Simulation summary

Calculations on Lu4S5O3 (Cm) with HSE06 hybrid DFT yield an average distance from O to the nearest atom of 1.826 Å and an average distance from S to the nearest atom of 2.250 Å. With r2SCAN meta-GGA, we obtain for orthorhombic SrS2O (Aea2) an average distance from O to the nearest atom of 1.731 Å.